DFT results

| compound | symmetry | case | theory | remark | result |
|---|---|---|---|---|---|
| cubic Hf2MoPd | No. 225 | - | DFT-HSE06 | - | density of states N(E) averaged over approximately E_F ± 0.2 eV 0.308 states/eV per atom; Fermi velocity averaged over the Fermi surface 5.132 10⁵ m/s |
| H-phase Ti2AlC | - | - | optB88-vdW | - | density of states N(E) averaged over approximately E_F ± 0.4 eV 0.418 states/eV per atom |
| monoclinic V2Pt2S3Se5 | No. 8 | Cl replacing S (site 2 of 3), 1 out of 6 | HSE06+D3(BJ) | - | calculated largest gap near E_F 0.382 eV; calculated energy separation between the highest filled and lowest empty states 0.382 eV; total spin magnetic moment of the cell 5 μ_B; maximum site-projected spin moment 1.908 μ_B |
| hexagonal Sc5Si3 | No. 193 | neutral Sc monovacancy (15-fold site), periodic cell with 32 atoms | DFT (LDA) | - | density of states N(E) averaged over approximately E_F ± 0.4 eV 0.779 states/eV per atom |
| ZrTiSe4 | P2/m | Al substituting for Zr, 1 in 4 | PET-OMat-S (machine-learned potential) | doubtful: it includes the strain energy of another functional's geometry | substitutional energy 2.48 eV |
| rhombohedral Zr2WTi2C5 | No. 166 | B replacing C (next to 6 Ti), 1 out of 20 | DFT-HSE06 | - | density of states N(E) averaged over approximately E_F ± 0.4 eV 0.176 states/eV per atom |
| PdAu2Sn6 | - | (100) film, about 10 Å thick (on the ordered crystal's own axes), with Pb for the outermost Sn | DFT-HSE06 | - | calculated bandgap energy 0.00 eV |
| RbCa2Cl5 | Immm | (100) surface, 4.2 Å film | BLYP+D3(BJ) | - | VBM depth below vacuum 6.24 eV |
| monoclinic In2SnBr2I2 | No. 12 | (110)-oriented surface, 12.4 Å thick film | HSEsol | - | electron affinity χ 3.59 eV |
| hexagonal Ir3Rh | No. 194 | (0001)-oriented surface, 11.0 Å thick film | WC | doubtful: it includes the strain energy of another functional's geometry | surface energy σ 2.60 J m⁻² |
| orthorhombic LaFeAl4 | No. 51 | Pb replacing Al (next to 6 Al, 2 Fe and 4 La), 1 out of 16 | DFT-PBEsol | - | density of states N(E) averaged over approximately E_F ± 0.4 eV 0.527 states/eV per atom |
| LiNbO3-type magnesium titanium trioxide | No. 161 | P replacing Mg, 1 out of 8 | MS0 | doubtful: it includes the strain energy of another functional's geometry | substitutional energy 6.21 eV |